First-principles data

Calculations on Mg$_6$RhAu$_5$ [Cmmm, orthorhombic] with DFT (r2SCAN) yield a d$_{NN}$(Mg–Rh) of 2.74 Å and a d$_{NN}$(Mg–Au) of 2.75 Å.
With DFT (r2SCAN), we obtain for Ba$_3$RhCu [P2$_1$/m, monoclinic] a formation energy per atom of -0.11 eV/atom.
Calculations on BeGeCl$_4$ [Cmcm, orthorhombic] with r2SCAN+rVV10 shifted to the HSE06 gap yield a long-wavelength limit of the optical refractive index n$_∞$ of 1.92, an optical dielectric constant of 3.67, a refractive index at 589 nm of 1.97, a long-wavelength refractive-index anisotropy of 0.123, an optical birefringence at 589 nm of 0.150 and an Abbe number of 24.
Calculations on SrCu$_4$Al$_8$ [I4/mmm, tetragonal] with DFT (r2SCAN) (remark: metallic, and in good metals electrons carry most of the heat) yield a K/μ of 1.38, a longitudinal sound velocity v$_L$ of 6.55 km s⁻¹, a transverse elastic wave velocity v$_t$ of 3.98 km s⁻¹, a mean sound velocity v$_m$ of 4.39 km s⁻¹, a Debye temperature T$_D$ of 525 K and a glass limit of κ$_{lat}$ of 1.3 W/m-K.
With DFT (r2SCAN), we obtain for LiScUS4 [Imma] a calculated band gap of the insulating spin channel of 2.56 eV.
With DFT (r2SCAN), we obtain for Pt$_2$Ag$_3$Au$_2$ [C2/m, monoclinic] an atomic volume of 16.7 Å³ per atom.
Calculations on LiBO$_2$ [I$\bar{4}$2d, tetragonal] with DFT (r2SCAN) yield an average Bader volume of Li of 2.8 Å3, an average Bader volume of B of 1.2 Å3 and an average Bader volume of O of 12.2 Å3.
Calculations on C$_{10}$H$_4$Cl$_8$N$_2$Zn [P4$_2$nm, tetragonal] with hybrid DFT (HSE06) yield a calculated minimum direct band gap of 4.41 eV and a calculated fundamental gap including spin–orbit effects of 4.38 eV.